First-principles data

When an isolated sheet of Ga₃Se₂S [Cm, No. 8] (layer count 1) is calculated with PBEsol+D3(BJ) (remark: doubtful), the ionization energy is 6.07 eV.
When the (11-20) surface of wurtzite CuCl [P63mc] (7.4 Å film) is calculated with DFT (PBEsol), the ionization energy is 5.36 eV.